First-principles data

Crystal; Space group; Method; Remark; Result
tetragonal ZnAg2GeS4; No. 121; SG4; without LO-TO splitting; highest optical phonon frequency at Γ 372 cm⁻¹
tetragonal GaHfSb; No. 129; WC; -; theoretical E_gap 0.00 eV